First-principles data

H at the Σ3 (111)[1-10] symmetric tilt grain boundary (coherent twin) in fcc Al (interstitial, 2.89 solute atoms per nm²) was studied in r²SCAN (remark: the solute's site lies off the boundary plane), where its closest H-Al approach equals 1.82 Å and its GB expansion along the plane normal, referenced to the clean GB equals 0.01 Å.